DFT results

With DD-r2SCANH, we obtain for the calcium aluminum oxide CaAl$_2$O$_4$ in P2$_1$ a theoretical E$_g$ of 8.08 eV.
Calculations on chalcopyrite BeGeAs$_2$ with evGW0 yield a theoretical E$_g$ of 1.60 eV.